Simulation summary

r2SCAN+U and HSE06 predicts that ZnMnF4 (No. 30) has a 44 component of the elastic stiffness tensor in Voigt notation of 42.8 GPa, a 55 component of the elastic stiffness tensor in Voigt notation of 23.2 GPa and a 66 component of the elastic stiffness tensor in Voigt notation of 38.9 GPa. r2SCAN meta-GGA gives delta-tantalum oxynitride a 11 component of the elastic stiffness tensor in Voigt notation of 483 GPa, a 12 component of the elastic stiffness tensor in Voigt notation of 130 GPa, a 13 component of the elastic stiffness tensor in Voigt notation of 164 GPa, a 33 component of the elastic stiffness tensor in Voigt notation of 232 GPa, a 44 component of the elastic stiffness tensor in Voigt notation of 49.8 GPa and a 66 component of the elastic stiffness tensor in Voigt notation of 67.8 GPa. r2SCAN meta-GGA predicts that zinc(II) selenide (ZnSe) (No. 186) has a 11 component of the elastic stiffness tensor in Voigt notation of 108 GPa, a 12 component of the elastic stiffness tensor in Voigt notation of 49.6 GPa, a 13 component of the elastic stiffness tensor in Voigt notation of 37.6 GPa, a 33 component of the elastic stiffness tensor in Voigt notation of 122 GPa and a 44 component of the elastic stiffness tensor in Voigt notation of 25.8 GPa. r2SCAN+U and HSE06 predicts that CaFe2Si4O12 (No. 5) has a 44 component of the elastic stiffness tensor in Voigt notation of 65.5 GPa, a 55 component of the elastic stiffness tensor in Voigt notation of 56.8 GPa, a 66 component of the elastic stiffness tensor in Voigt notation of 73.8 GPa, a 15 component of the elastic stiffness tensor in Voigt notation of 15.5 GPa, a 25 component of the elastic stiffness tensor in Voigt notation of 10.4 GPa and a 35 component of the elastic stiffness tensor in Voigt notation of 8.4 GPa. r2SCAN meta-GGA predicts that gallium orthoarsenate (GaAsO4) (No. 20) has a 44 component of the elastic stiffness tensor in Voigt notation of 38.1 GPa, a 55 component of the elastic stiffness tensor in Voigt notation of 38.1 GPa and a 66 component of the elastic stiffness tensor in Voigt notation of 19.8 GPa. r2SCAN+rVV10 and r2SCAN predicts that chalcopyrite lithium aluminum telluride has a 11 component of the elastic stiffness tensor in Voigt notation of 45.0 GPa, a 12 component of the elastic stiffness tensor in Voigt notation of 20.9 GPa, a 13 component of the elastic stiffness tensor in Voigt notation of 28.2 GPa, a 33 component of the elastic stiffness tensor in Voigt notation of 44.1 GPa, a 44 component of the elastic stiffness tensor in Voigt notation of 21.9 GPa and a 66 component of the elastic stiffness tensor in Voigt notation of 15.5 GPa. r2SCAN+U and HSE06 predicts that BaMnIrO6 (P312) has a 11 component of the elastic stiffness tensor in Voigt notation of 200 GPa, a 12 component of the elastic stiffness tensor in Voigt notation of 97.5 GPa, a 13 component of the elastic stiffness tensor in Voigt notation of 62.5 GPa, a 33 component of the elastic stiffness tensor in Voigt notation of 122 GPa, a 44 component of the elastic stiffness tensor in Voigt notation of 35.8 GPa and a 15 component of the elastic stiffness tensor in Voigt notation of -15.9 GPa. r2SCAN meta-GGA predicts that ordered Mg0.125Cd0.875O (No. 156) has a 11 component of the elastic stiffness tensor in Voigt notation of 143 GPa, a 12 component of the elastic stiffness tensor in Voigt notation of 106 GPa, a 13 component of the elastic stiffness tensor in Voigt notation of 93.8 GPa, a 33 component of the elastic stiffness tensor in Voigt notation of 109 GPa, a 44 component of the elastic stiffness tensor in Voigt notation of 21.6 GPa and a 14 component of the elastic stiffness tensor in Voigt notation of -0.4 GPa. r2SCAN meta-GGA gives NaVO2F2 (No. 4) a 11 component of the elastic stiffness tensor in Voigt notation of 86.1 GPa, a 12 component of the elastic stiffness tensor in Voigt notation of 43.5 GPa, a 13 component of the elastic stiffness tensor in Voigt notation of 14.8 GPa, a 22 component of the elastic stiffness tensor in Voigt notation of 120 GPa, a 23 component of the elastic stiffness tensor in Voigt notation of 29.1 GPa and a 33 component of the elastic stiffness tensor in Voigt notation of 82.2 GPa. r2SCAN meta-GGA predicts that tungstic oxide (WO3) (No. 19) has a 44 component of the elastic stiffness tensor in Voigt notation of 57.2 GPa, a 55 component of the elastic stiffness tensor in Voigt notation of 63.4 GPa and a 66 component of the elastic stiffness tensor in Voigt notation of 41.9 GPa. r2SCAN meta-GGA gives BaZnSnF6 (No. 143) a 15 component of the elastic stiffness tensor in Voigt notation of 3.5 GPa. r2SCAN+U and HSE06 gives CaLaMnNbO6 (Pc) a 11 component of the elastic stiffness tensor in Voigt notation of 243 GPa, a 12 component of the elastic stiffness tensor in Voigt notation of 111 GPa, a 13 component of the elastic stiffness tensor in Voigt notation of 109 GPa, a 22 component of the elastic stiffness tensor in Voigt notation of 229 GPa, a 23 component of the elastic stiffness tensor in Voigt notation of 110 GPa and a 33 component of the elastic stiffness tensor in Voigt notation of 220 GPa. r2SCAN meta-GGA predicts that Cu3P11 (No. 8) has a 11 component of the elastic stiffness tensor in Voigt notation of 125 GPa, a 12 component of the elastic stiffness tensor in Voigt notation of 36.7 GPa, a 13 component of the elastic stiffness tensor in Voigt notation of 47.5 GPa, a 22 component of the elastic stiffness tensor in Voigt notation of 169 GPa, a 23 component of the elastic stiffness tensor in Voigt notation of 24.1 GPa and a 33 component of the elastic stiffness tensor in Voigt notation of 154 GPa. r2SCAN meta-GGA gives BeZnSn2As4 (I-42m) a 11 component of the elastic stiffness tensor in Voigt notation of 106 GPa, a 12 component of the elastic stiffness tensor in Voigt notation of 46.4 GPa, a 13 component of the elastic stiffness tensor in Voigt notation of 47.6 GPa, a 33 component of the elastic stiffness tensor in Voigt notation of 100 GPa, a 44 component of the elastic stiffness tensor in Voigt notation of 51.9 GPa and a 66 component of the elastic stiffness tensor in Voigt notation of 51.4 GPa. r2SCAN+rVV10 and r2SCAN predicts that AgAlTeS (No. 9) has a 46 component of the elastic stiffness tensor in Voigt notation of -2.4 GPa. r2SCAN meta-GGA gives Ba2MoO5 (Pna21) a 11 component of the elastic stiffness tensor in Voigt notation of 96.1 GPa, a 12 component of the elastic stiffness tensor in Voigt notation of 60.2 GPa, a 13 component of the elastic stiffness tensor in Voigt notation of 20.0 GPa, a 22 component of the elastic stiffness tensor in Voigt notation of 157 GPa, a 23 component of the elastic stiffness tensor in Voigt notation of 62.0 GPa and a 33 component of the elastic stiffness tensor in Voigt notation of 118 GPa.